{"formula": "Mo2Ge", "sg": "P-31m", "xc": "DFT (LDA)", "density of states N(E) averaged over approximately EF ± 0.2 eV [states/eV per atom]": 0.589}
{"formula": "YTiO", "sg": "P4/nmm", "xc": "DFT-r2SCAN", "lowest q = 0 optical phonon frequency ν_opt (minus sign if imaginary) [cm⁻¹]": 127.3}
{"formula": "TiAu4", "sg": "I4/m", "case": "under biaxial strain of +1.6% in the (110) plane", "xc": "mBEEF", "calculated band gap [eV]": 0.00}
{"formula": "α-VIr", "sg": "Cmmm", "case": "-1.5% strain along [100], no Poisson relaxation", "xc": "WC", "average Fermi velocity [10⁵ m/s]": 2.815}
{"formula": "Co2MnSn", "sg": "Fm-3m", "xc": "HSE12s", "density of states N(E) averaged over approximately EF ± 0.2 eV [states/eV per atom]": 0.263, "near-EF spin polarization [%]": -37.98, "highest spin moment of any atom [μ_B]": 4.400, "expt.": "ordered moment = 4 μB (L2_1, for Mn)"}
{"formula": "Mg2LaCdP3", "sg": "P63/mmc", "xc": "WC", "remark": "doubtful: it includes the strain energy of another functional's geometry", "ΔHf [eV per atom]": -0.78}
{"formula": "La4Si3GeO14", "sg": "Pm", "xc": "DFT-PBEsol", "total (electronic + ionic) dielectric constant": 11.4}
{"formula": "MgCdSSe", "sg": "P4/mmm", "xc": "DFT-PBEsol", "elastic modulus C33 [GPa]": 132.4, "elastic modulus C44 [GPa]": 36.33, "Poisson's ratio νH in the Hill approximation": 0.276, "aggregate compressional wave velocity VP [km/s]": 5.022, "transverse acoustic velocity vT in polycrystalline form [km/s]": 2.795, "elastic Debye temperature θD [K]": 340.8}